Computed values

CaIr$_{2}$SiPb (space group I4mm) by HSE06 => near-Fermi-level density of states (DOS, window half-width ≈ 0.2 eV) 0.215 states/eV per atom, G$_{Hill}$ 61.90 GPa, VRH Young's modulus 154.8 GPa, second-order elastic constant C$_{11}$ 217.1 GPa, second-order elastic constant C$_{12}$ 76.42 GPa, second-order elastic constant C$_{13}$ 62.76 GPa
TaWGeSi$_{3}$ (space group P4mm), ε$_{biax}$ = -1.6% in the (100) plane by PBEsol => near-Fermi-level density of states (DOS, window half-width ≈ 0.2 eV) 0.233 states/eV per atom, E(ε) − E(0) 8.931 meV atom⁻¹, average in-plane stress (tensile positive) -6.654 GPa
Sc4InAl (space group P-6m2) by LDA (VWN) => near-Fermi-level density of states (DOS, window half-width ≈ 0.2 eV) 1.424 states/eV per atom
Ca$_{2}$Ni (space group I4/mcm) by HSE06 => near-Fermi-level density of states (DOS, window half-width ≈ 0.2 eV) 0.464 states/eV per atom
AuSn (space group P2$_{1}$/m) by rev-vdW-DF2 => near-Fermi-level density of states (DOS, window half-width ≈ 0.2 eV) 0.419 states/eV per atom, average electron speed at the Fermi level 9.863 10⁵ m/s
ordered Ca$_{0.5}$Sr$_{1.5}$Zn (space group P4mm), in the unit cell of BaSr$_{3}$Zn$_{2}$ by LDA => near-Fermi-level density of states (DOS, window half-width ≈ 0.2 eV) 0.779 states/eV per atom
Ni2Co3Pd (space group P-6m2), -1% biaxial strain in the (11-20) plane by vdW-DF-C09 => near-Fermi-level density of states (DOS, window half-width ≈ 0.2 eV) 1.075 states/eV per atom, electron spin polarization in an energy window around E$_{F}$ -70.37 %, maximum local spin moment 1.745 μ_B
Ni$_{2}$S (space group Cmcm), in the unit cell of Ni$_{2}$Se by rVV10 => near-Fermi-level density of states (DOS, window half-width ≈ 0.2 eV) 1.086 states/eV per atom